Simulation summary

Q: What does DFT (LDA) give for monoclinic YSc3In2P5N (C2/m) (remark: doubtful: it includes the strain energy of another functional's geometry)?
A: The energy of mixing from YSc3In2N6 and YSc3In2P6 in the C2/m structure is 108.5 meV/atom.